1. In4Al2AsPSb4 (space group C2, monoclinic), under an applied pressure of 2 GPa: HSE06 lowest zone-centre optic mode frequency (negative when imaginary) 40.39 cm-1
2. Mg3ZnSi2O8 (space group P-3m1, trigonal): r²SCAN volume 10.4 Å3/atom
3. VAu4 (space group Fmmm, orthorhombic): BEEF-vdW electronic density of states near the Fermi level (within about 0.4 eV) 0.735 states/eV per atom
4. BeZn3Se4 (space group P-43m, cubic): MACE-MPA-0+D3(BJ) (machine-learned potential) volume 21.2 Å3/atom
5. barium silicide (space group P6_3mc, hexagonal): PBEsol ΔHf -0.36 eV/atom [lab value: BaSi2 (Pnma): formation enthalpy -36.6 kcal/mol (298 K)]
6. Sc4SbTe4 (space group C2/m): HSE03 calculated band-gap energy 0.00 eV
7. Sr2MgBi2 (space group Cmc2_1, orthorhombic): PBEsol lowest zone-centre optic mode frequency (negative when imaginary) 44.94 cm-1, κl,avg (300 K) 1.158 W m-1 K-1, average lattice thermal conductivity of the isotopically pure crystal at 300 K 1.163 W m-1 K-1
8. gallium(III) arsenide (space group P4_2/mnm, tetragonal), ε_biax = +3.6% in the (001) plane, all other strains zero: GFN1-xTB (tight binding) lowest zone-centre optic mode frequency (negative when imaginary) 34.72 cm-1
9. Zr3NbC2N2 (space group P-6m2, hexagonal): PBEsol ρ(300 K) 36.6 μΩ-cm
10. SnAs2Se4 (space group R-3m, rhombohedral): rVV10 (remark: without LO-TO splitting) highest Γ-point phonon frequency 209 cm-1
11. Mo3Cu (space group Cmmm, orthorhombic): MACE-MPA-0 (machine-learned potential) ΔHf 0.15 eV/atom
12. B2 PdCu (space group Pm-3m), at 8 GPa: MEAM (force field) (remark: without LO-TO splitting) highest Γ-point phonon frequency 196 cm-1
13. MgZnGa4O8 (space group F-43m, cubic): HSE06+BSE refractive index at 589 nm including excitonic effects 1.923 [lab value: Zn0.5Mg0.5Ga2O4 (alloy, spinel, Fd-3m): refractive index 1.935 (single crystal, at 800 nm, ellipsometry)]
14. ordered Mg0.5Hg0.5S (space group R3m, rhombohedral), under an applied pressure of 2 GPa: PBEsol (remark: without LO-TO splitting) highest Γ-point phonon frequency 350 cm-1
15. Rh4S3OCl4 (space group P3m1): r²SCAN+rVV10 bulk modulus B0 41 GPa
16. SrAuCuGe2 (space group I-4m2), +2.25% biaxial strain in the (001) plane, other dimensions held: r²SCAN lowest zone-centre optic mode frequency (negative when imaginary) 10.01 cm-1
17. Ba2BiSbO2Te3 (space group Cm, monoclinic): r²SCAN-L CBM effective mass 0.30 m0
18. BaAgAuTe2 (space group Cmme, orthorhombic): optPBE-vdW volume 31.1 Å3/atom
19. TaMoPt4 (space group Pmmm, orthorhombic): r²SCAN+SOC electronic density of states near the Fermi level (within about 0.2 eV) 0.558 states/eV per atom
20. In2GaAlP4 (space group Pm, monoclinic): HSE06 volume 23.0 Å3/atom
21. ScAgAl (space group P-6m2, hexagonal): MACE-MPA-0 (machine-learned potential) c44 37.44 GPa, polycrystalline Poisson's ratio ν (Hill average) 0.253, polycrystalline longitudinal elastic wave velocity vl 5.005 km/s, aggregate shear-wave velocity VS 2.879 km/s, elastic Debye temperature θD 355.2 K
22. Ti6Nb2MoNi3 (space group Cmmm, orthorhombic): PET-OMat-S (machine-learned potential) isotropic shear modulus μ (Hill approximation) 23.21 GPa, isotropic Young's modulus in the Voigt–Reuss–Hill (VRH) scheme 66.04 GPa, frequency of the highest optical mode at Γ in the computed cell 256.9 cm-1, ΔH_mix relative to Ti2NbNi (P4/mmm) and Ti2MoNi (P4/mmm) 10.82 meV per atom, polycrystalline Poisson's ratio ν (Hill average) 0.423, polycrystalline longitudinal elastic wave velocity vl 5.069 km/s
23. Rb2HgO2 (space group I4/mmm, tetragonal), (110) biaxial strain, ε = -3%: PBEsol strain energy 11.91 meV per atom, direction-averaged in-plane stress σip (positive for tension) -2.717 GPa
24. Sb4O7 (space group P-1, triclinic): HSE06 lowest zone-centre optic mode frequency (negative when imaginary) 12.59 cm-1